DFT results

Formula & Space group & Method & Shear modulus [GPa] & Young's modulus [GPa] \\
\hline
ScMgIr2 & Fm-3m & DFT (r2SCAN) & 79.3 & 206 \\